Computed values

rev-vdW-DF2 run on SiO2(101) (α-cristobalite, 4.9 single silanols/nm²), band of the umbrella of CH3 bonded to Si (3 modes per cell) at the reacting site before the step O-SiMe3* + MoO2Cl2 → O-MoO2Cl* + SiMe3Cl (earlier: SiMe3(NMe2) binds at O-H and loses NMe2 as HNMe2), 1.6 nm² surface cell (remark: such values missed their lab check in r2SCAN+rVV10) finished: mean harmonic wavenumber weighted by IR intensity = 1243 cm^-1